Simulation summary

Crystal  System  Functional  Remark  Reaction energy at infinite separation of the adsorbed species [eV]
*NH3 → *NH2 + *H on NH*-precovered Mo(110), 12.5 NH* nm⁻²  1.12 nm² surface supercell  rev-vdW-DF2  not checked against measurements  -0.46